gas-phase dissociative electron attachment e⁻ + InMe3(thf) → InMe2(thf)⁻ (as loosely held pieces) + CH3, thf: tetrahydrofuran
functional: B2GP-PLYP-D3(BJ)//ωB97X-D3(BJ)
remark: not checked against measurements
thermochemical threshold at 0 K: 1.76 eV

gas-phase dissociative electron attachment e⁻ + BMe2Et → BMeEt + CH3⁻
functional: r²SCAN-D4//ωB97X-D3(BJ)
remark: not checked against measurements
thermochemical threshold at 0 K: 4.19 eV

dissociative ionization of gaseous Cu(PF3) to Cu + PF3⁺ + 2 e⁻ by electron impact
functional: ωB97M-V//ωB97X-D3(BJ)
remark: not checked against measurements
thermochemical threshold at 0 K: 11.65 eV

process e⁻ + Si(SiH3)Cl2 → SiCl2⁻ + SiH3 (DEA, gas phase)
functional: r²SCAN-D4//ωB97X-D3(BJ)
remark: not checked against measurements
thermochemical threshold at 0 K: 0.34 eV

gas-phase dissociative ionization e⁻ + SiMe2(SH) → SiMe(SH) + CH3⁺ + 2 e⁻
functional: ωB97M-V//ωB97X-D3(BJ)
remark: not checked against measurements
thermochemical threshold at 0 K: 11.85 eV

formation of the InI⁺/O⁻ ion pair in electron collisions with free InOI molecules
functional: ωB97M-V//ωB97X-D3(BJ)
remark: not checked against measurements
thermochemical threshold at 0 K: 9.51 eV

gas-phase OH⁺ formation via e⁻ + TaF4(OH) → TaF4 + OH⁺ + 2e⁻
functional: B2GP-PLYP-D3(BJ)//ωB97X-D3(BJ)
remark: not checked against measurements
thermochemical threshold at 0 K: 17.98 eV

dissociative electron attachment to gas-phase GeF(NH2)3 yielding F⁻ and Ge(NH2)3
functional: r²SCAN-D4//ωB97X-D3(BJ)
remark: not checked against measurements
thermochemical threshold at 0 K: 2.17 eV

the gas-phase dissociative electron attachment e⁻ + CH2NHMe → NHMe + CH2⁻, parent molecule: methylaminomethyl radical
functional: PBE0-D3(BJ)//ωB97X-D3(BJ)
remark: not checked against measurements
thermochemical threshold at 0 K: 3.68 eV

appearance of I⁺ from gaseous SiF2I2 under electron impact (co-products: SiF2I + 2 e⁻)
functional: r²SCAN-D4//ωB97X-D3(BJ)
remark: not checked against measurements
thermochemical threshold at 0 K: 13.47 eV

gas-phase dissociative ionization e⁻ + Si(NHSiMe3) → Si + NHSiMe3⁺ (rearranged) + 2 e⁻
functional: B2GP-PLYP-D3(BJ)//ωB97X-D3(BJ)
remark: not checked against measurements
thermochemical threshold at 0 K: 10.20 eV

dissociative electron attachment to gas-phase Ta(CF3)F4 yielding F⁻ and Ta(CF3)F3
functional: r²SCAN-D4//ωB97X-D3(BJ)
remark: not checked against measurements
thermochemical threshold at 0 K: 2.83 eV

dissociative electron attachment to gas-phase NClBr2 yielding Cl⁻ and NBr2
functional: r²SCAN-D4//ωB97X-D3(BJ)
remark: not checked against measurements
thermochemical threshold at 0 K: -2.13 eV

the gas-phase dissociative ionization e⁻ + NMe2 → MeN=CH2 + H⁺ + 2 e⁻, parent molecule: dimethylaminyl radical
functional: ωB97M-V//ωB97X-D3(BJ)
remark: not checked against measurements
thermochemical threshold at 0 K: 14.91 eV

gas-phase dissociative ionization e⁻ + HfCl4(SMe2) → HfCl4 + Me2S⁺ + 2 e⁻
functional: B2GP-PLYP-D3(BJ)//ωB97X-D3(BJ)
remark: not checked against measurements
thermochemical threshold at 0 K: 9.41 eV

formation of the IrOBr⁺/Br⁻ ion pair in electron collisions with free IrOBr2 molecules
functional: B2GP-PLYP-D3(BJ)//ωB97X-D3(BJ)
remark: not checked against measurements; spin-contaminated
thermochemical threshold at 0 K: 9.28 eV